First-principles data

Q: What does PET-MAD-S 1.6 (machine-learned potential) give for NbRuP (F-43m)?
A: The volume per atom is 17 Å³/atom.

Q: What does HSE give for InSnF5 (Immm) (+0.75% biaxial strain parallel to (001))?
A: The calculated smallest valence-to-conduction band gap at the same k-point is 3.979 eV.

Q: What does spline MEAM (force field) give for lonsdaleite Si (-1% biaxial strain parallel to (11-20))?
A: The strain-induced change in total energy is 2.494 meV per atom and the half-trace of the in-plane stress tensor (compression negative) is -1.961 GPa.

Task: estimate the SCAN result for RhPtNiAl3 (P4mm) (remark: doubtful: it includes the strain energy of another functional's geometry).
Answer: formation energy from the elements -1.1 eV per atom

Q: What does HSE give for LaAgGa2 (R-3m)?
A: The lowest Γ-point phonon frequency excluding acoustic modes (imaginary reported as negative) is 84.32 cm^-1.

Q: What does GGA-PBEsol give for RuAuBi2O6 (R3)?
A: The volume per atom is 14 Å³/atom.

Q: What does GGA-PBEsol give for Li2PtGa (F-43m)?
A: The electron-phonon resistivity at 300 K is 8 μΩ-cm.

Q: What does LDA give for Ni6InSb (P-6m2)?
A: The volume per atom is 12 Å³/atom.

Q: What does r²SCAN give for Ni4Au (R-3m) (at 6 GPa)?
A: The DOS near EF (about ±0.2 eV) is 1.111 states/eV per atom, the spin polarisation of the electronic states near the Fermi level is -74.13 % and the maximum site-projected spin moment is 0.837 Bohr magnetons.

Task: estimate the PET-OMAD-S (machine-learned potential) result for NaAgAl2S2Te2 (C2).
Answer: B0 36 GPa

Q: What does rVV10 give for Nb3S2 (I4/mmm)?
A: The DOS near EF (about ±0.2 eV) is 0.482 states/eV per atom, the Hill-averaged shear modulus GH is 51.16 GPa, the E_Hill is 125.2 GPa, the elastic stiffness coefficient c11 is 295.4 GPa, the elastic stiffness coefficient c12 is 96.20 GPa and the elastic stiffness coefficient c13 is 21.40 GPa.

Q: What does LDA give for Ca5Mg (P-62m) (remark: doubtful: it includes the strain energy of another functional's geometry)?
A: The formation energy from the elements is 0.0 eV per atom.